DFT results

1. iron pyroborate (Fe2B2O5) in P-1, no. 2: DFT-PBE net moment 0.00 μB per atom
2. TiNi2S3 in P63/mmc, no. 194: r²SCAN+rVV10 net moment 0.00 μB per atom
3. Be2MgF6 in C2, no. 5: hybrid DFT (HSE06) net moment 0.00 μB per atom
4. ZnCs2SiO4 in Cm, no. 8: DFT (r2SCAN) net moment 0.00 μB per atom
5. Co2BaSi2 in I4/mmm, no. 139: DFT-PBEsol net moment 0.00 μB per atom
6. SnRh2W7 in P4/mmm, no. 123: DFT-PBE net moment 0.00 μB per atom
7. InK3As2 in Ibam, no. 72: r²SCAN+rVV10 net moment 0.00 μB per atom
8. Zn2MnAs2 in Pmm2, no. 25: r²SCAN+rVV10 net moment 0.00 μB per atom
9. gamma-palladium(II) chloride: rev-vdW-DF2 net moment 0.00 μB per atom
10. RuTcSc2 in Fm-3m, no. 225: DFT-PBEsol net moment 0.00 μB per atom
11. Ga4RuCoSc3 in P-6, no. 174: DFT (r2SCAN) (remark: the magnetic order is undecided) net moment 0.00 μB per atom
12. Sc2ClF5 in P2/m: r²SCAN+rVV10 net moment 0.00 μB per atom
13. Mo2Tl3F9 in R3m, no. 160: r²SCAN+U net moment 0.00 μB per atom
14. NbLuCS in R3m, no. 160: DFT-PBE net moment 0.00 μB per atom
15. potassium pyrosulfate (K2S2O7) in Cm, no. 8: DFT (r2SCAN) net moment 0.00 μB per atom
16. L11 silver antimony telluride: DFT (r2SCAN) net moment 0.00 μB per atom
17. yttrium(III) selenide (Y2Se3) in Fddd, no. 70: DFT (r2SCAN) net moment 0.00 μB per atom
18. Ga5CoGd in P4/mmm, no. 123: DFT (r2SCAN) net moment 0.00 μB per atom
19. ThCo4P3 in P4/mmm: DFT-PBE net moment 0.00 μB per atom
20. Al3PdNi2Zr3 in P-62m, no. 189: DFT (r2SCAN) net moment 0.00 μB per atom
21. YCrF6 in Fm-3m: r²SCAN+U net moment 0.00 μB per atom
22. AlAgTi2 in P4/mmm, no. 123: optB86b-vdW net moment 0.00 μB per atom
23. Zr5S9F2 in Cm: r²SCAN+rVV10 net moment 0.00 μB per atom
24. Ba2BiO in I4/m: DFT-PBE net moment 0.00 μB per atom